{"compound": "(110)-oriented tetragonal Mn8Si surface", "space_group": "I4/mmm, tetragonal", "system": "5.2 Å film", "method": "SevenNet-l3i5 (machine-learned potential)", "γ_surf [J m-2]": 2.75}
{"compound": "monoclinic VSeSH", "space_group": "Pm, monoclinic", "method": "DFT-LDA", "remark": "doubtful: it includes the strain energy of another functional's geometry", "energy of mixing ΔE_mix (reference states: VSe2H and VS2H, both in space group R3m) [meV atom⁻¹]": -1.534}
{"compound": "(010)-oriented orthorhombic Sc6IrCo5 surface", "space_group": "Cmmm, orthorhombic", "system": "13.1 Å film", "method": "HSE", "density of states N(E) averaged over approximately EF ± 0.2 eV [states/eV per atom]": 0.315, "largest atomic spin magnetic moment [μB]": 1.753}
{"compound": "(010)-oriented orthorhombic MoInO4 surface", "space_group": "Cmmm, orthorhombic", "system": "10.2 Å film", "method": "PBEsol+DMFT", "maximum dynamically screened moment of a d shell in the paramagnetic state [μB]": 0.928, "instantaneous d-shell moment (maximum over sites) [μB]": 1.668}